Formula & Symmetry & Case & Theory & Remark & Result \\
\hline
reaction Ru(tmm)(CO)3* → Ru(tmm)(CO)2* + CO* on Ru(10-15) precovered with 2.4 tmm per nm² & - & 1.69 nm² cell, tmm: trimethylenemethane & harmonic transition-state theory on rev-vdW-DF2 & this method missed its lab check on clean surfaces' barriers; a ligand is bound by another atom than usual; may be too fast, as any rise to the separated fragments isn't counted & log10 k$_{fwd}$ (s⁻¹) at 200 °C 12.4; log10 k$_{fwd}$ (s⁻¹) at 300 °C 12.5; log10 k$_{fwd}$ (s⁻¹) at 400 °C 12.6 \\
GaN & - & (Va$_{\mathrm{Ga}}$–Ge$_{\mathrm{Ga}}$) defect complex, net spin moment: 1 μB for charge -1, 0 μB for charge -2 & HISS & such values missed their lab check & reorganisation energy λ for q = -1, starting at the q = -2 equilibrium geometry 0.71 eV; Huang–Rhys factor for lattice relaxation after the charge-state change -2 → -1, evaluated in charge state -1 15; effective vibrational quantum ħΩ at charge -1 along the generalized coordinate Q between charge states -1 and -2 41 meV; reorganisation energy λ for q = -2, starting at the q = -1 equilibrium geometry 0.75 eV; Huang–Rhys factor for lattice relaxation after the charge-state change -1 → -2, evaluated in charge state -2 15; effective vibrational quantum ħΩ at charge -2 along the generalized coordinate Q between charge states -1 and -2 44 meV \\
monoclinic ZrO2 & P21/c & C on O's site next to Hf on Zr's site, charge +1, spin 1/2, on the O site with 3 Zr at a mean 2.09 Å, about C1 symmetry, nucleus: O with 2 Zr at 2.06 to 2.11 Å and 1 Hf at 2.08 Å, 2.77 Å from the atom with the most spin & DD-PBE0 on HSE06 geometries & - & ¹⁷O Fermi contact term -10.9 MHz; anisotropic part b of the ¹⁷O hyperfine interaction (A∥ = a$_{iso}$ + 2b) -4.01 MHz; ¹⁷O C$_{Q}$ -0.87 MHz; local spin population from Voronoi analysis 0.026 electrons \\
polar orthorhombic (Pca21) HfO2 with Y on 3.12% of the cation sites and H on 1.56% of the anion sites & - & stress-free, one quasi-random Hf31YO63H cell, single domain, axis 1 the long one and 3 along the polarization as counted from fluorite & r2SCAN & not checked against measurements & stiffness coefficient C11 380 GPa; stiffness coefficient C22 410 GPa; stiffness coefficient C33 404 GPa; stiffness coefficient C23 132 GPa; stiffness coefficient C13 110 GPa; stiffness coefficient C12 146 GPa \\